First-principles data

We ran r²SCAN on Sc2CuAg (Fm-3m, #225) and found that its DOS at the Fermi level is 0.64 per eV per atom.
When Zr3PdPt2In2Ga (Amm2, #38) is calculated with r²SCAN, the DOS at the Fermi level is 0.26 per eV per atom.